First-principles data

crystal; method; shortest C-Ru distance (adsorbate C, surface Ru) [Å]; largest C-C bond length inside the adsorbate [Å]
cyclo[C(C(CH)(CH2))CCHC(CH2)CHCH] adsorbed on Ru(10-15); rev-vdW-DF2; 2.04; 1.49